Computed values

mBJ predicts that Ir2BiAsS2 (P21) has a calculated smallest direct gap of 1.635 eV.
r2SCAN gives ordered Mg0.6Hg0.2Zn0.2S (R3m) a volume of 23 Å³/atom.